Calculated properties

Calculations on the band of the scissor of CH2 bonded to two C (mixed with the bend of CH bonded to two C and Ir; C-C stretch of CH bonded to two C and Ir; 5 modes per cell) at the reacting site after the step O-H* + Ir(EtCp)(cod) → O-Ir(cod)* + EtCpH (cod = 1,5-cyclooctadiene) on α-cristobalite SiO2(101) with 4.9 single silanols per nm² (1.6 nm² cell) with GGA-PBEsol (remark: not checked against measurements; another conformer than in r2SCAN+rVV10; the product may have lower forms) yield an integrated IR absorption intensity per cell, polarised along the surface normal of 8.4 km/mol.